Simulation summary

formula  symmetry  system  theory  remark  result
α-cristobalite SiO2(101) with 4.9 single silanols per nm²  -  etch step (*NH)(*O)2SiF + HF(g) + H2O(g) → (*NH)(*O)SiF2 + *OH + H2O(g) (HF breaking the Si-O back bond, with H2O as the proton's relay; NH in place of one of the site's O neighbours), 1.63 nm² cell  HSE06-D3(BJ)//r2SCAN+rVV10 with a CCSD(T) cluster correction  r2SCAN+rVV10 missed its lab check on barriers  E(TS) − E(adsorbed reactants) 1.42 eV; transition-state energy minus the sum of the isolated reactant energies 0.26 eV; E(TS) − E(adsorbed products) 0.67 eV
Sn/Cl/Si(100)-(2×1) (single Sn adatom, one Cl per dimer atom)  -  -  r2SCAN+rVV10  this method missed its lab check on metal adatoms; the adatom is metastable, as it's lower once it enters or rearranges the surface  energy of adsorption from the free atom (negative for stable adsorption) -1.335 eV
amorphous ternary oxide containing indium and zinc in a mole ratio of 5 to 1  -  Zn atom (bonded to 5 O; 2.46 Å from the defect) at an O vacancy holding two H (charge +2; as one H on metal and a hydroxyl; the missing O was bonded to 2 In and 1 Zn; nearest metals Zn at 1.8 Å, In at 2.2 Å, In at 2.5 Å, In at 3.4 Å and In at 3.4 Å)  LAK on r2SCAN geometries  such values missed their lab check; a learned potential made the glass  ⁶⁷Zn NMR quadrupolar coupling parameter C_Q -35.7 MHz
HfSiO4  I41/amd  Si on Hf's site next to a vacancy of O, in its lowest form at each charge  HSE06  its two charges lie on unlike sites or axes; not checked against measurements  (0/+2) transition level above the valence band 3.79 eV; rate of change with pressure of E_T − E_V for the (+2/0) level 6 meV/GPa; linear pressure coefficient of E_CBM − ε(+2/0) 19 meV/GPa
diffusion of Cl along the boundary of a Σ7 (321)[-111] symmetric tilt bicrystal of fcc Rh  -  -  RPBE  the same calculation in r2SCAN missed its lab check  diffusion activation energy along [-111], including any defect formation 1.58 eV; diffusion activation energy along [1-45], including any defect formation 1.71 eV; change in diffusion activation energy from bulk to boundary (direction of lowest activation energy) -1.02 eV; activation energy in the easiest direction minus the bulk value, plus the segregation energy -2.47 eV
gaseous Cr(CO)4(PH3)  -  name: tetracarbonyl(phosphine)chromium  ωB97X-D3(BJ)  -  vibrational zero-point energy 1.698 eV
bare Ir(111)  -  band of the antisymmetric Mo-F stretch of F bonded to Mo (the higher in wavenumber of 2 such; one mode per cell) at the reacting site after the step MoF6 → MoF5* + F*, 1.0 nm² cell  rev-vdW-DF2  not checked against measurements; the product may have lower forms  IR intensity per cell with the field normal to the surface 10 km/mol
amorphous ternary oxide containing indium and gallium in a mole ratio of 1 to 5  -  O vacancy (charge +1; the missing O was bonded to 3 Ga; nearest metals Ga at 1.2 Å, Ga at 1.8 Å, Ga at 3.3 Å, Ga at 3.6 Å and Ga at 3.6 Å)  HSE06  not checked against measurements; a learned potential made the glass  excess energy over the mean of the next higher and next lower charge states (positive means never the ground state) 1.03 eV
one P atom on free-standing monolayer h-BN, single B vacancy with 3 rim atoms replaced by O  -  atom at the site where it lands  HSE06-D3(BJ) on r2SCAN+rVV10 geometries  -  net spin magnetisation 3 Bohr magnetons; computed HOMO–LUMO gap at the Γ point in a periodic sheet of 71 atoms 3.79 eV
In2O3 in the amorphous phase  -  O atom (bonded to 3 In at 2.06 to 2.17 Å), non-defective cell, melt-quench realization 6  LAK on r2SCAN geometries  such values missed their lab check; a learned potential made the glass  ¹⁷O QCC (C_Q) 4.24 MHz
PtAl2 (platinum dialuminide)  Fm-3m, #225  interstitial P atom (P_i), most stable site, P replaces Pt and kicks it off its lattice site, P bonded to 8 Al, displaced Pt off-lattice  r2SCAN  -  q_Bader(P) -2.49 e; V_Bader(P) 29.2 Å3
4H-silicon carbide  P63mc, #186  Be-on-Si substitution (Be_Si), 4H polytype, charge -1, spin 1/2, on the hexagonal site of Si, about Cs symmetry, nucleus: Si with 4 C at 1.86 to 1.90 Å, 1.86 Å from the atom with the most spin  r2SCAN on HSE06 geometries  -  net spin within the atom's Voronoi cell 0.002 electrons
the fifth intermediate in the aqueous cleavage of the Si-Si bond of SiF3-SiH3 (a cluster model of silicon) by NH2O⁻  -  3 further explicit waters, etchant at 1 mol/L, associative path; at this point: with the bond broken and a new group on the center  B3LYP-D4/C-PCM  -  distance between the central Si and the leaving Si 5.602 Å
Al3 Ru2  I4/mmm, #139  Sn-on-Al substitution (Sn_Al), most favorable crystallographically distinct site  PBEsol on r2SCAN geometries  not checked against measurements  dissolution energy of Sn with elemental bulk Sn and Al as reference states 1.05 eV
Ru (ruthenium)  P63/mmc, #194  ordered alloy with Rh substituting for 1 of 16 Ru atoms, P-6m2 Ru15Rh cell, zero net charge, [0001] tensile loading, transverse and shear stresses relaxed  r2SCAN  -  lateral strain ε_lat normal to the plane containing the load axis and [2-1-10] at 1% longitudinal tensile strain -0.2 %; lateral strain ε_lat normal to the plane containing the load axis and [2-1-10] at 2.5% longitudinal tensile strain -0.5 %; lateral strain ε_lat normal to the plane containing the load axis and [2-1-10] at 5% longitudinal tensile strain -1.0 %; lateral strain ε_lat normal to the plane containing the load axis and [2-1-10] at 7.5% longitudinal tensile strain -1.3 %; lateral strain ε_lat normal to the plane containing the load axis and [2-1-10] at 8.8% longitudinal tensile strain -1.5 %; lateral strain ε_lat normal to the plane containing the load axis and [2-1-10] at 10% longitudinal tensile strain -1.8 %
amorphous In-Ga-Zn-O (In:Ga:Zn = 2:1:3)  -  Zn atom (with a share of the trapped electrons; neighbours O at 2.00, 2.02 and 2.09 Å; nearest metal In at 2.70 Å; 4.98 Å from the defect) at interstitial H (charge -1; as a hydroxyl; nearest metals Zn at 2.5 Å, Zn at 2.5 Å, In at 2.7 Å, Ga at 2.7 Å and Zn at 3.2 Å)  r2SCAN  a learned potential made the glass; it may ionize in a larger cell; metals trap two of the electrons, and in HSE06 such forms are almost never as stable as charge +1  increase in s-electron count within the atomic sphere relative to the same atom without the defect 0.06